Calculated properties

MgZnW2O8 in P2, neutral W vacancy (V_W) (site 1 of 2), 24-atom cell, from the pure elements | DFT-PBE | defect formation energy: 17.1 eV